tetragonal Pd$_{3}$MnS$_{4}$ [P4$_{2}$/m]
functional: DFT-r2SCAN
magnetic moment: 0.56 μ_B/atom

cubic FeCoNi$_{6}$ [Fm$\bar{3}$m]
functional: DFT-r2SCAN
magnetic moment: 1.18 μ_B/atom

LiUN2 [I41/amd], (001) surface, 16.5 Å film
functional: PBEsol+D3(BJ)
magnetic moment: 0.25 μ_B/atom

RhCo3Ni2 [P3m1], (11-20) surface, 5.1 Å film
functional: DFT-r2SCAN
magnetic moment: 1.41 μ_B/atom

Mg4CuO5 [I4/mmm], (110) surface, 8.4 Å film
functional: DFT-PBEsol
magnetic moment: 0.06 μ_B/atom

tetragonal TiVGe [P4/nmm], (001) surface plane, 21.0 Å film
functional: MVS
magnetic moment: 0.17 μ_B/atom

cubic Mn$_{2}$IrSi [F$\bar{4}$3m], (110) surface plane, 8.1 Å film
functional: DFT-PBEsol
remark: doubtful
magnetic moment: 1.01 μ_B/atom

Sm2O3 [P-3m1]
functional: DFT-r2SCAN
magnetic moment: 2.00 μ_B/atom

SrRh2Zn, (11-20) film, about 11 Å thick (on the ordered crystal's own axes), with Co for the outermost Rh
functional: DFT-r2SCAN
magnetic moment: 0.39 μ_B/atom

CrIr [Cmmm], (100) surface, 11.4 Å film
functional: r2SCAN+rVV10
remark: doubtful: the run may have ended in a false, metastable or unconverged electronic or spin state
magnetic moment: 1.26 μ_B/atom

orthorhombic Pt$_{5}$PdNi$_{6}$ [Immm]
functional: DFT-PBEsol
magnetic moment: 0.51 μ_B/atom

monoclinic SrCuMnTe$_{3}$ [P2$_{1}$/m]
functional: PBEsol+SOC
magnetic moment: 0.69 μ_B/atom